First-principles data

* amorphous InGaZnO4 quenched at 270 K/ps, In atom (bonded to 6 O; 3.33 Å from the defect) at an O vacancy holding one H (charge +1; as H on metal; the missing O was bonded to 1 In and 3 Zn; nearest metals Zn at 1.9 Å, Zn at 2.3 Å, In at 2.6 Å, Zn at 2.9 Å and Ga at 3.2 Å): r²SCAN (remark: not checked against measurements; a learned potential made the glass; includes a lasting rearrangement of the glass; without the cell's charged background, about 0.2 eV higher per unit of positive charge; with the core hole its sign may differ) initial-state In 1s binding-energy shift (relative to its element's mean in the defect-free film) -0.23 eV, initial-state In 1s binding-energy shift (relative to the same atom without the defect) -0.37 eV
* amorphous indium zinc oxide with an atomic In:Zn ratio of 1:1, In atom (bonded to 5 O; 3.73 Å from the defect) at interstitial H (charge -1; as H on metal; nearest metals Zn at 1.6 Å, In at 2.1 Å, In at 2.3 Å, Zn at 2.6 Å and Zn at 3.1 Å): r²SCAN (remark: not checked against measurements; a learned potential made the glass; usually not the lowest form at this charge; includes a lasting rearrangement of the glass; without the cell's charged background, about 0.2 eV higher per unit of positive charge; with the core hole its sign may differ) initial-state In 1s binding-energy shift (relative to its element's mean in the defect-free film) -0.09 eV, initial-state In 1s binding-energy shift (relative to the same atom without the defect) -0.16 eV
* amorphous In-Ga-Zn oxide (In:Ga:Zn = 3:1:2), In atom (neighbours O at 2.11, 2.13, 2.30, 2.32 and 2.33 Å; H at 1.82 Å; nearest metal Zn at 3.03 Å; 1.82 Å from the defect) at an O vacancy holding two H (charge 0; as two H on metals; the missing O was bonded to 4 In; nearest metals In at 1.9 Å, In at 2.2 Å, In at 2.4 Å, In at 2.4 Å and Ga at 3.4 Å): r²SCAN (remark: not checked against measurements; a learned potential made the glass; with the core hole its sign may differ) initial-state In 1s binding-energy shift (relative to its element's mean in the defect-free film) 0.39 eV, initial-state In 1s binding-energy shift (relative to the same atom without the defect) 0.05 eV
* a-InGaZnO (In:Ga:Zn = 5:1:3), In atom (bonded to 5 O; to 6 O without the defect; 2.51 Å from the defect) at an O vacancy holding one H (charge +1; as H on metal; the missing O was bonded to 3 In and 1 Zn; nearest metals In at 2.0 Å, In at 2.4 Å, In at 2.5 Å, Zn at 2.9 Å and In at 3.4 Å): r²SCAN (remark: not checked against measurements; a learned potential made the glass; the structure isn't a minimum in HSE06; without the cell's charged background, about 0.2 eV higher per unit of positive charge; with the core hole its sign may differ) initial-state In 1s binding-energy shift (relative to its element's mean in the defect-free film) 0.15 eV, initial-state In 1s binding-energy shift (relative to the same atom without the defect) 0.12 eV
* amorphous In-Ga-Zn oxide (In:Ga:Zn = 3:1:1), In atom (neighbours O at 2.08, 2.11, 2.21, 2.22 and 2.32 Å; nearest metal Zn at 3.19 Å; 2.2 Å from the defect) at an O vacancy (charge +2; the missing O was bonded to 3 In; nearest metals In at 2.2 Å, In at 2.2 Å, In at 2.7 Å, In at 3.4 Å and In at 3.6 Å): r²SCAN (remark: not checked against measurements; a learned potential made the glass; includes a lasting rearrangement of the glass; without the cell's charged background, about 0.2 eV higher per unit of positive charge; with the core hole its sign may differ) initial-state In 1s binding-energy shift (relative to its element's mean in the defect-free film) 0.44 eV, initial-state In 1s binding-energy shift (relative to the same atom without the defect) 0.36 eV
* a-InGaZnO (In:Ga:Zn = 4:2:3), In atom (bonded to 5 O; to 6 O without the defect; 2.41 Å from the defect) at an O vacancy (charge +2; the missing O was bonded to 2 In, 1 Ga and 1 Zn; nearest metals Zn at 2.0 Å, In at 2.3 Å, In at 2.4 Å, Ga at 2.5 Å and Ga at 2.7 Å): r²SCAN (remark: not checked against measurements; a learned potential made the glass; without the cell's charged background, about 0.2 eV higher per unit of positive charge; with the core hole its sign may differ) initial-state In 1s binding-energy shift (relative to its element's mean in the defect-free film) 0.05 eV, initial-state In 1s binding-energy shift (relative to the same atom without the defect) 0.12 eV
* a-InGaZnO (In:Ga:Zn = 2:3:1), In atom (bonded to 5 O; 3.86 Å from the defect) at an O vacancy holding two H (charge +2; as one H on metal and a hydroxyl; the missing O was bonded to 1 In and 2 Ga; nearest metals Ga at 2.0 Å, In at 2.0 Å, Ga at 2.5 Å, Zn at 3.5 Å and Ga at 3.5 Å): r²SCAN (remark: not checked against measurements; a learned potential made the glass; without the cell's charged background, about 0.2 eV higher per unit of positive charge; with the core hole its sign may differ) initial-state In 1s binding-energy shift (relative to its element's mean in the defect-free film) 0.26 eV, initial-state In 1s binding-energy shift (relative to the same atom without the defect) 0.06 eV
* amorphous indium gallium oxide with an atomic In:Ga ratio of 1:1, In atom (bonded to 6 O; 3.89 Å from the defect) at an O vacancy (charge 0; the missing O was bonded to 3 In and 1 Ga; nearest metals Ga at 1.8 Å, In at 1.8 Å, In at 2.2 Å, In at 2.5 Å and Ga at 3.3 Å): r²SCAN (remark: not checked against measurements; a learned potential made the glass; with the core hole its sign may differ) initial-state In 1s binding-energy shift (relative to its element's mean in the defect-free film) 0.11 eV, initial-state In 1s binding-energy shift (relative to the same atom without the defect) 0.17 eV
* amorphous indium zinc oxide with an atomic In:Zn ratio of 1:2, In atom (bonded to 4 O and 1 H; to 5 O without the defect; 1.92 Å from the defect) at an O vacancy holding one H (charge +1; as H on metal; the missing O was bonded to 1 In and 2 Zn; nearest metals Zn at 1.9 Å, In at 2.0 Å, Zn at 2.0 Å, In at 3.2 Å and Zn at 3.3 Å): r²SCAN (remark: not checked against measurements; a learned potential made the glass; without the cell's charged background, about 0.2 eV higher per unit of positive charge; with the core hole its sign may differ) initial-state In 1s binding-energy shift (relative to its element's mean in the defect-free film) 0.76 eV, initial-state In 1s binding-energy shift (relative to the same atom without the defect) 0.53 eV
* a-InGaZnO (In:Ga:Zn = 1:3:6), In atom (bonded to 6 O; 3.57 Å from the defect) at interstitial H (charge -1; as H on metal; nearest metals Ga at 1.6 Å, Zn at 2.0 Å, Zn at 2.1 Å, Zn at 3.2 Å and Zn at 3.3 Å): r²SCAN (remark: not checked against measurements; a learned potential made the glass; usually not the lowest form at this charge; without the cell's charged background, about 0.2 eV higher per unit of positive charge; with the core hole its sign may differ) initial-state In 1s binding-energy shift (relative to its element's mean in the defect-free film) -0.21 eV, initial-state In 1s binding-energy shift (relative to the same atom without the defect) -0.42 eV
* amorphous In-Ga-Zn oxide (In:Ga:Zn = 4:1:1), In atom (bonded to 6 O; 3.64 Å from the defect) at interstitial H (charge -1; as a hydroxyl; nearest metals Ga at 2.4 Å, In at 2.6 Å, In at 2.7 Å, In at 2.8 Å and In at 3.2 Å): r²SCAN (remark: not checked against measurements; a learned potential made the glass; metals trap two of the electrons, and in HSE06 such forms are almost never as stable as charge +1; includes a lasting rearrangement of the glass; without the cell's charged background, about 0.2 eV higher per unit of positive charge; with the core hole its sign may differ) initial-state In 1s binding-energy shift (relative to its element's mean in the defect-free film) -0.31 eV, initial-state In 1s binding-energy shift (relative to the same atom without the defect) -0.11 eV
* a-InGaZnO (In:Ga:Zn = 1:1:2), In atom (with a share of the trapped electrons; neighbours O at 2.16, 2.19, 2.30, 2.56 and 2.57 Å; nearest metal Zn at 2.77 Å; 2.01 Å from the defect) at an O vacancy (charge 0; the missing O was bonded to 2 In and 2 Zn; nearest metals Zn at 1.7 Å, In at 2.0 Å, In at 2.1 Å, Zn at 2.4 Å and In at 3.2 Å): r²SCAN (remark: not checked against measurements; a learned potential made the glass; with the core hole its sign may differ) initial-state In 1s binding-energy shift (relative to its element's mean in the defect-free film) 0.49 eV, initial-state In 1s binding-energy shift (relative to the same atom without the defect) 0.38 eV
* amorphous In2O3, In atom (bonded to 4 O and 1 H; to 4 O without the defect; 2.10 Å from the defect) at an O vacancy holding two H (charge 0; as two H on metals; the missing O was bonded to 4 In; nearest metals In at 2.0 Å, In at 2.1 Å, In at 2.9 Å, In at 3.2 Å and In at 3.6 Å): r²SCAN (remark: not checked against measurements; a learned potential made the glass; the structure isn't a minimum in HSE06; with the core hole its sign may differ) initial-state In 1s binding-energy shift (relative to its element's mean in the defect-free film) 0.35 eV, initial-state In 1s binding-energy shift (relative to the same atom without the defect) 0.00 eV
* a-InGaZnO (In:Ga:Zn = 2:1:1), In atom (bonded to 5 O; 2.43 Å from the defect) at interstitial H (charge +1; as a hydroxyl; nearest metals In at 2.4 Å, In at 2.5 Å, Ga at 2.6 Å, In at 2.8 Å and In at 3.0 Å): r²SCAN (remark: not checked against measurements; a learned potential made the glass; without the cell's charged background, about 0.2 eV higher per unit of positive charge; with the core hole its sign may differ) initial-state In 1s binding-energy shift (relative to its element's mean in the defect-free film) 0.17 eV, initial-state In 1s binding-energy shift (relative to the same atom without the defect) 0.38 eV
* a-InGaZnO (In:Ga:Zn = 10:1:1), In atom (bonded to 6 O; 2.75 Å from the defect) at interstitial H (charge +1; as a hydroxyl; nearest metals In at 2.5 Å, In at 2.7 Å, Ga at 2.7 Å, In at 2.8 Å and In at 2.9 Å): r²SCAN (remark: not checked against measurements; a learned potential made the glass; includes a lasting rearrangement of the glass; without the cell's charged background, about 0.2 eV higher per unit of positive charge; with the core hole its sign may differ) initial-state In 1s binding-energy shift (relative to its element's mean in the defect-free film) -0.10 eV, initial-state In 1s binding-energy shift (relative to the same atom without the defect) 0.29 eV
* amorphous In-Ga-Zn oxide (In:Ga:Zn = 5:1:6), In atom (bonded to 6 O; to 5 O without the defect; 3.75 Å from the defect) at an O vacancy (charge 0; the missing O was bonded to 3 In; nearest metals In at 1.3 Å, In at 2.2 Å, In at 3.0 Å, Zn at 3.3 Å and In at 3.3 Å): r²SCAN (remark: not checked against measurements; a learned potential made the glass; includes a lasting rearrangement of the glass; with the core hole its sign may differ) initial-state In 1s binding-energy shift (relative to its element's mean in the defect-free film) 0.00 eV, initial-state In 1s binding-energy shift (relative to the same atom without the defect) -0.05 eV
* amorphous indium gallium oxide with an atomic In:Ga ratio of 3:1, In atom (with a share of the trapped electrons; neighbours O at 2.15, 2.15, 2.16, 2.30 and 2.44 Å; nearest metal In at 3.12 Å; 4.74 Å from the defect) at interstitial H (charge -1; as a hydroxyl; nearest metals In at 2.6 Å, In at 2.6 Å, In at 3.2 Å, Ga at 3.2 Å and In at 3.3 Å): r²SCAN (remark: not checked against measurements; a learned potential made the glass; it may ionize in a larger cell; metals trap two of the electrons, and in HSE06 such forms are almost never as stable as charge +1; without the cell's charged background, about 0.2 eV higher per unit of positive charge; with the core hole its sign may differ) initial-state In 1s binding-energy shift (relative to its element's mean in the defect-free film) 0.17 eV, initial-state In 1s binding-energy shift (relative to the same atom without the defect) 0.19 eV
* amorphous indium gallium oxide with an atomic In:Ga ratio of 2:1, In atom (bonded to 6 O; 3.08 Å from the defect) at interstitial H (charge -1; as a hydroxyl; nearest metals In at 2.4 Å, In at 2.5 Å, In at 2.6 Å, Ga at 2.8 Å and In at 3.1 Å): r²SCAN (remark: not checked against measurements; a learned potential made the glass; the structure isn't a minimum in HSE06; it may ionize in a larger cell; metals trap two of the electrons, and in HSE06 such forms are almost never as stable as charge +1; without the cell's charged background, about 0.2 eV higher per unit of positive charge; with the core hole its sign may differ) initial-state In 1s binding-energy shift (relative to its element's mean in the defect-free film) -0.53 eV, initial-state In 1s binding-energy shift (relative to the same atom without the defect) 0.05 eV
* amorphous In-Ga-Zn oxide (In:Ga:Zn = 1:4:1), In atom (bonded to 5 O; to 6 O without the defect; 3.35 Å from the defect) at interstitial H (charge +1; as a hydroxyl; nearest metals Ga at 2.5 Å, Zn at 2.5 Å, In at 3.0 Å, Ga at 3.4 Å and In at 3.4 Å): r²SCAN (remark: not checked against measurements; a learned potential made the glass; without the cell's charged background, about 0.2 eV higher per unit of positive charge; with the core hole its sign may differ) initial-state In 1s binding-energy shift (relative to its element's mean in the defect-free film) 0.27 eV, initial-state In 1s binding-energy shift (relative to the same atom without the defect) 0.32 eV
* amorphous In-Ga-Zn oxide (In:Ga:Zn = 2:1:2), In atom (bonded to 5 O; 3.33 Å from the defect) at an O vacancy holding one H (charge -1; as H on metal; the missing O was bonded to 2 Ga and 1 Zn; nearest metals Zn at 1.7 Å, Ga at 1.8 Å, Ga at 2.6 Å, Zn at 2.9 Å and In at 3.2 Å): r²SCAN (remark: not checked against measurements; a learned potential made the glass; it may ionize in a larger cell; metals trap two of the electrons, and in HSE06 such forms are almost never as stable as charge +1; includes a lasting rearrangement of the glass; without the cell's charged background, about 0.2 eV higher per unit of positive charge; with the core hole its sign may differ) initial-state In 1s binding-energy shift (relative to its element's mean in the defect-free film) 0.35 eV, initial-state In 1s binding-energy shift (relative to the same atom without the defect) -0.07 eV
* amorphous indium zinc oxide with an atomic In:Zn ratio of 2:1, In atom (bonded to 5 O; 2.58 Å from the defect) at an O vacancy (charge +2; the missing O was bonded to 4 In; nearest metals In at 2.0 Å, In at 2.1 Å, In at 2.3 Å, In at 2.6 Å and In at 3.4 Å): r²SCAN (remark: not checked against measurements; a learned potential made the glass; without the cell's charged background, about 0.2 eV higher per unit of positive charge; with the core hole its sign may differ) initial-state In 1s binding-energy shift (relative to its element's mean in the defect-free film) -0.03 eV, initial-state In 1s binding-energy shift (relative to the same atom without the defect) 0.01 eV
* a-InGaZnO (In:Ga:Zn = 1:2:1), In atom (with a share of the trapped electrons; neighbours O at 2.12, 2.15, 2.19 and 2.29 Å; nearest metal Ga at 2.53 Å; 1.76 Å from the defect) at an O vacancy holding one H (charge -1; as H on metal; the missing O was bonded to 1 In, 2 Ga and 1 Zn; nearest metals Ga at 1.6 Å, In at 1.8 Å, Ga at 2.1 Å, Zn at 2.6 Å and Zn at 3.6 Å): r²SCAN (remark: not checked against measurements; a learned potential made the glass; metals trap two of the electrons, and in HSE06 such forms are almost never as stable as charge +1; without the cell's charged background, about 0.2 eV higher per unit of positive charge; with the core hole its sign may differ) initial-state In 1s binding-energy shift (relative to its element's mean in the defect-free film) -0.40 eV, initial-state In 1s binding-energy shift (relative to the same atom without the defect) -0.01 eV